SevenNet-l3i5 (machine-learned potential) run on C5GeSi5Sn [Pm, #6] finished: ΔH_f = 0.2 eV per atom
LDA run on MoNbSe8W2 [P3m1, #156] (remark: doubtful: it includes the strain energy of another functional's geometry) finished: ΔH_f = -0.7 eV per atom
SevenNet-l3i5 (machine-learned potential) run on HfO3Pb [Cm, #8] finished: ΔH_f = -2.4 eV per atom
SevenNet-0 (machine-learned potential) run on Al3B5As8 [Pm] (remark: doubtful: it includes the strain energy of another functional's geometry) finished: ΔH_f = 0.1 eV per atom
PBE run on GeHfSiZr [Pmm2, #25] (remark: doubtful: it includes the strain energy of another functional's geometry) finished: ΔH_f = -0.5 eV per atom
LDA run on NbRu4Ti [F-43m, #216] (remark: doubtful) finished: ΔH_f = -0.1 eV per atom
PET-MAD-S 1.6 (machine-learned potential) run on C2Cd3S2Zn3 [Cmm2, #35] finished: ΔH_f = 0.2 eV per atom
r2SCAN run on AlAs4In3 [Cm, #8], 46% unlike-species pairs, Cm ordering finished: ΔH_f = -0.4 eV per atom
PBE run on HfNbC2 [P-6m2] finished: ΔH_f = -0.2 eV per atom
PBEsol run on AlBi4In3 [P3m1, #156] finished: ΔH_f = 0.1 eV per atom
MACE-MPA-0 (machine-learned potential) run on Cu4Ga3InO8 [C2/m, #12] finished: ΔH_f = -1.4 eV per atom
LDA run on BrCa2P [P-6m2, #187] finished: ΔH_f = -1.5 eV per atom